DFT results

We ran the bands' velocities (r²SCAN, with PBEsol's spin-orbit correction) on Sc3Sb2S [P-3m1, trigonal] and found that its ω_p (r2SCAN + SOC correction, if any) is 3.22 eV.
We ran vdW-DF3-opt2 on Ba2RhAg [P6_3/mmc, hexagonal] and found that its net magnetic moment μ is 0.00 μB per atom.
When Au3In2Ga [Cmcm] is calculated with r2SCAN, the ħω_p (r²SCAN) is 6.91 eV, the r2SCAN square-wire resistivity ρ (w = 8 nm, T = 300 K) is 29.5 uOhm cm, the electron-phonon resistivity at 77 K in the Ziman approximation is 3.76 uOhm cm, the electron transport lifetime τ_tr at room temperature (Drude model, r2SCAN) is 6.2 fs, the temperature coefficient of the phonon-limited resistivity at room temperature in r2SCAN is 0.340 % per K and the resistivity anisotropy ρ_max/ρ_min (r2SCAN) is 1.17.
When Ca30FeVO32 [P4/mmm, tetragonal] is calculated with r²SCAN+U, the average volume per atom is 13.5 Å³/atom.
When Hf2Sb3Te [Cm, monoclinic] is calculated with r²SCAN+rVV10, the bandwidth of hyperbolic dispersion is 0.00 eV, the CIELAB chroma C*_ab is 4, the perceptual lightness L* is 75, the a* (redness/greenness) is -3, the b* value is 1 and the smallest principal plasma frequency ħω_p is 2.48 eV.
We ran r²SCAN+rVV10 on CsZnPO4 [Pnma] and found that its ΔH_f is -2.34 eV per atom.
When ZrReGe [P-62m] is calculated with isotropic Eliashberg theory in r²SCAN, the isotropic Migdal–Eliashberg critical temperature is 0.0 K.
When the CuIn3Se5(100) surface [P1, triclinic] is calculated with r2SCAN, the surface energy per unit area is 0.46 J/m2.